Computed values

Q: What does DFT (r2SCAN) give for a neutral F vacancy (site 1 of 3) in MgZn3F8 (Immm) (36-atom cell)?
A: The M_tot per cell is 1 μ_B and the maximum atom-resolved spin moment is 0.050 μ_B.

Q: What does MACE-MPA-0 (machine-learned potential) give for the neutral point defect V_O (3-fold site) in zabuyelite (Li2CO3) (36-atom cell, from the pure elements)?
A: The formation energy is 5.12 eV.